DFT results

According to r²SCAN, HfSn3F12 (P-1) has a density of 4.84 g/cm³, an energy above competing phases of 35 meV/atom and a cohesive energy of 4.68 eV/atom.

According to r2SCAN+rVV10, MgAlB4 (P6/mmm) has a volume of 9 Å³ per atom.

According to r²SCAN, a (101)-oriented surface of CoRhGeO$_{5}$ (P2$_{1}$/c, monoclinic) (non-spin-polarized) has a surface energy of 2.0 J/m².

According to r2SCAN+rVV10, ordered Rb$_{1.5}$Na$_{0.5}$TeO$_{3}$ (P-3, trigonal) has a formation energy of -1.6 eV per atom.